According to LC-ωPBE, Na2ThAs2 in P-3m1, trigonal ((11-20) in-plane biaxial strain of +1.2%) has a lowest optical-branch frequency at the BZ center (negative for an imaginary mode) of 99.99 cm-1.

According to DFT-r2SCAN, ZrRuFeSi in F-43m, cubic (remark: without LO-TO splitting) has an ω_max(Γ) of 279 cm-1.

According to r2SCAN+rVV10, NbTaMo4 in Cmmm, orthorhombic (shear strain of +4.5% between the [100] and [001] directions) has a mean density of states in a window of roughly ±0.2 eV centred on E_F of 0.415 states/eV per atom, a strain energy per atom of 16.11 meV per atom and a shearing stress (τ) of 6.895 GPa.

At the PET-OMat-S (machine-learned potential) level, AgSn2P3 in Cc, monoclinic shows a Hill shear modulus of 24.16 GPa, a polycrystalline Young's modulus (Hill) of 63.43 GPa, a Voigt-Reuss-Hill Poisson ratio ν_VRH of 0.312, a polycrystalline P-wave velocity of 4.313 km s⁻¹, a polycrystalline shear wave velocity of 2.253 km s⁻¹ and a Debye temperature derived from elastic moduli of 255.0 K.